First-principles data

We ran transition-state theory on rev-vdW-DF2//r2SCAN+rVV10 on the reaction [C5H9O2]* + Mo(CO)6 → [C5H9O2]Mo(CO)5* + CO at a full inhibitor layer of pivalic acid (bound by tBuCOOH + OH* → C5H9O2* + H2O; 2.8 per nm²) on a-SiO2 (4.1 OH/nm²) (1.45 nm² supercell, gas pressure 10 Pa) (remark: not checked against measurements; one patch of a glass that a learned potential made; the slab has a lower form; with estimated vibrations) and found that its Arrhenius activation energy of the reaction from the adsorbed state (250 °C) is 1.46 eV, its log10 of the rate constant of the reaction from the adsorbed state in s⁻¹ (250 °C) is -1.4, its log10 of the reverse rate constant in s⁻¹ (250 °C) is 9.2 and its log10 of the reaction probability per collision (250 °C) is -14.3. We ran CCSD(T)//ωB97X-D3(BJ) on the gas-phase dissociation SiH3(SiMe3) → SiH3 + SiMe3 (remark: not checked against measurements) and found that its bond dissociation energy at 0 K is 3.35 eV. When tetragonal P42/nmc ZrO2 co-doped with Ta on 12.5% of cation sites and N on 6.25% of anion sites (cell and ions relaxed to zero stress, single Zr28Ta4O60N4 SQS cell) is calculated with r2SCAN meta-GGA (remark: the same calculation in r2SCAN+rVV10 missed its lab check), the energy relative to the polar Pca21 phase is 30.2 meV per formula unit. We ran r2SCAN+rVV10 on the reaction SiMe3(NMe2) → C5H14NSi* + H* (by C-H scission; SiMe3(NMe2) = (dimethylamino)trimethylsilane) on clean Cu(111) surface (supercell area of 0.88 nm²) (remark: not checked against measurements) and found that its reaction energy (from the separated reactants to the adsorbed products) is -0.37 eV.